Computed values

compound, method, remark, distance to the nearest Cu atom (at its lowest site) [Å], height above the clean surface's outermost atom (at its lowest site) [Å], Bader charge (at its lowest site) [e], magnitude of its Hirshfeld spin moment (at its lowest site) [μB]
lone Pt adatom on Pt(111) capped with one pseudomorphic Cu monolayer, r²SCAN+rVV10, the program warned about an electronic state; the added element's arrangement is assumed, 2.40, 1.60, -0.52, 0.00
individual Al adatom on Cu(100) at +3% (tensile) in-plane biaxial strain, r²SCAN+rVV10, -, 2.41, 1.53, 0.97, 0.00